Q: What does rev-vdW-DF2 give for MoF₂ adsorbed on the Si-terminated Mo₅Si₃(110) surface (remark: this method missed its lab check)?
A: The energy of formation from Mo(s), HF(g) and H₂(g) is -1.08 eV.

Task: estimate the r²SCAN+rVV10//rev-vdW-DF2 result for the reaction Co(iPr-amd)2(g) + AlH(CH3)2(g) → CoAl(s) + 2 CH3CN(g) + 5 C2H4(g) + 2 HCN(g) + 5/2 H2(g) + 2 CH4(g) (iPr-amd: N,N'-diisopropylacetamidinate) (remark: this method missed its lab check, putting depositions too far uphill).
Answer: electronic energy of reaction 8.31 eV, Gibbs free energy of reaction at 200 °C and 1 bar partial pressure of each gas -1.03 eV, Gibbs free energy of reaction at 300 °C and 1 bar partial pressure of each gas -2.72 eV and Gibbs free energy of reaction at 400 °C and 1 bar partial pressure of each gas -4.40 eV

Q: What does ωB97M-V//ωB97X-D3(BJ) give for the homogeneous gas-phase silylation step MoO₂F₂ + SiH₂Cl₂ → MoO₂(SiHCl₂)F + HF?
A: The ratio of the Eckart tunneling-corrected to the uncorrected rate constant for the highest TS at 100 °C is 2.1, the ratio of the Eckart tunneling-corrected to the uncorrected rate constant for the highest TS at 200 °C is 1.6, the ratio of the Eckart tunneling-corrected to the uncorrected rate constant for the highest TS at 300 °C is 1.4 and the ratio of the Eckart tunneling-corrected to the uncorrected rate constant for the highest TS at 400 °C is 1.2.

Task: estimate the r²SCAN+rVV10//rev-vdW-DF2 result for the reaction Ni(CH2CHCH2)Cp(g) + SiH3CH3(g) → NiSi(s) + 9/5 CpH(g) + 13/5 H2(g) (remark: this method missed its lab check, putting depositions too far uphill).
Answer: electronic energy of reaction -0.14 eV, Gibbs free energy of reaction at 200 °C and 1 bar partial pressure of each gas -1.67 eV, Gibbs free energy of reaction at 300 °C and 1 bar partial pressure of each gas -1.93 eV and Gibbs free energy of reaction at 400 °C and 1 bar partial pressure of each gas -2.20 eV

Q: What does r²SCAN+rVV10 give for the etch step *Al + *Br → AlBr(g) (the Al is an adatom, and takes Br from the terrace) on NiAl(110) with 1.1 Br per nm² on its terrace (0.92 nm² cell)?
A: The Al-Br separation at the saddle point (bond formed in the reaction) is 3.05 Å, the interatomic Al-Br distance in the activated complex (bond cleaved by the reaction) is 2.53 Å, the r‡(Ni-Br), shorter of two cleaved bonds is 2.65 Å, the r‡(Ni-Br), longer of two cleaved bonds is 3.29 Å and the lower bound on the barrier's imaginary frequency along the reaction coordinate at the transition state is 55 cm-1.

Task: estimate the rev-vdW-DF2//r²SCAN+rVV10 result for the reaction SiH4(g) + Cl* → H* + SiH3Cl(g) (exchange with a surface group; the two bonds swap partners) at a surface Si atom on Cl-covered Si0.75Ge0.25(001)-2×1, strained to the lattice of Si (−1.0%) (2.36 nm² cell) (remark: not checked against measurements; one random arrangement of the alloy).
Answer: energy of adsorption before reaction, with negative values for bound states -0.13 eV, ΔE_rxn from the separated reactants to the separated products 0.01 eV and energy change from separated reactants to products still adsorbed on the surface 0.08 eV

Q: What does r²SCAN+SOC + Boltzmann transport with a constant mean free path give for Nb₅Ga₁₃ (space group Cmmm, orthorhombic) (relaxed using the r2SCAN functional, c the shortest axis and b the longest) (remark: not checked against measurements)?
A: The orbital MR (B ⊥ I, Bλ = 100 T nm, three-axis average) is 3.1 %, the orbital MR (B ⊥ I, Bλ = 1000 T nm, three-axis average) is 91 %, the orbital contribution to the longitudinal magnetoresistance at Bλ = 100 T nm, averaged over x, y and z is 0.93 % and the orbital contribution to the longitudinal magnetoresistance at Bλ = 1000 T nm, averaged over x, y and z is 16 %.

Q: What does rev-vdW-DF2//PBE0-D3(BJ) give for the gas-phase reaction CH2CHCHCCCH2 → CH2CHCCCCH + H2 (remark: not checked against measurements)?
A: The 298 K enthalpy of reaction is 150.0 kJ/mol.

Task: estimate the r2SCAN result for Si (space group Fd3̄m, cubic) (stretched along [211], otherwise unconstrained).
Answer: transverse strain along [011̄] at 15% tensile strain -2.3 %, transverse strain along [011̄] at 17.5% tensile strain -2.5 %, transverse strain along [011̄] at 20% tensile strain -2.7 %, transverse strain along [011̄] at 22.5% tensile strain -3.0 % and transverse strain along [011̄] at 25% tensile strain -3.5 %

Q: What does r2SCAN give for an O atom (bonded to 4 Zn at 1.94 to 2.24 Å) in a-InZnO (In:Zn = 1:5) (pristine structure from quench run 2) (remark: such values missed their lab check; a learned potential made the glass)?
A: The ¹⁷O quadrupolar coupling constant C_Q is 2.99 MHz and the electric field gradient asymmetry parameter is 0.27.

Task: estimate the PBEsol on r²SCAN+rVV10 geometries result for rutile TiO₂ with 1 Gd_Ti and 1 H_i per 8-f.u. cell (energetically most favorable arrangement found, stress-free (P1), referred to the ideal rutile cell with a ≤ b) (remark: not checked against measurements).
Answer: mean O Born charge Z* parallel to a -2.76 e, average Z*bb(O) -2.76 e, mean Born effective charge Z*cc of O -3.23 e, mean H Born charge Z* parallel to a 0.88 e, average Z*bb(H) 0.44 e and mean Born effective charge Z*cc of H 0.34 e

Q: What does HSE06 + transition-state theory with r²SCAN prefactors give for an O vacancy in amorphous In-Ga-Zn oxide (In:Ga:Zn = 10:1:1) (177-atom sample no. 7) (remark: a learned potential made the glass; not checked against measurements; the highest saddle's energy is only estimated; corrected for the glass's own relaxation)?
A: The log10 of the defect diffusion coefficient in cm²/s at 300 °C, with the Fermi level at the CBM and trapping at charge 0 is -12.3 and the log10 of the defect diffusion coefficient in cm²/s at 400 °C, with the Fermi level at the CBM and trapping at charge 0 is -10.8.

Q: What does one-shot HSE06 on r²SCAN+rVV10 orbitals and geometries give for a vacuum-separated Hf₀.₅Zr₀.₅O₂ (101) slab containing 3 cation layers and constructed from the monoclinic structure (space group P21/c) (alternating Hf and Zr planes, bare surfaces) (remark: not checked against measurements; the film left that phase as it relaxed, and what it became depends on the search; the k-mesh can miss a band edge)?
A: The surface ionization potential on the side where the vacuum level lies higher is 8.90 eV, the E_vac − E_VBM at the surface with the lower E_vac is 8.84 eV, the electron affinity (EA) at the higher-vacuum-level face is 3.28 eV, the χ (surface with lower E_vac) is 3.21 eV and the calculated bandgap energy (counting any surface states) is 5.6 eV.

Task: estimate the PBEsol ΔSCF on r²SCAN+rVV10 geometries result for a surface Ti atom (bonded to 8 Si, and to O of the adsorbate; 0.1 Å above the adsorbate-free surface's top heavy atom; one of 2 alike) beside reacted MoO2Cl2 (split into ClMoO2 (on Si and Ti) and Cl (on Ti)) on bare C54-phase TiSi₂(001) (areal coverage of 0.64 per square nanometer) (remark: its lab check passed, but had no case like this; the thin slab distorts; the surface is metastable, as it has a lower form; its calibration, in a metal, may not carry over; other products may be lower).
Answer: Ti 2p3/2 BE (vs. EF, one-point calibration to experiment) 454.14 eV

Q: What does harmonic transition-state theory on r²SCAN+rVV10//rev-vdW-DF2 give for the reaction IrCl3* → IrCl2* + Cl* on Ir(111) (remark: the same calculation in rev-vdW-DF2 missed its lab check on barriers; a bond is so stretched that an adsorbate may be little more than its pieces; it probably has a faster way to split)?
A: The log10 of the reverse rate constant in s⁻¹ at 300 °C, per site at unit coverages is 6.0.

Q: What does rev-vdW-DF2 give for the dissociation step *CHCC → *CH + *C2 on the (100) facet of CoSi terminated by both Co and Si?
A: The dTS(C–C) of the breaking bond is 2.05 Å, the magnitude of the imaginary frequency at the transition state in the rigid-slab approximation is 517 cm-1, the transition-state net Bader charge of the adsorbate is -2.71 e and the zero-point vibrational energy correction to the forward reaction barrier is -0.08 eV.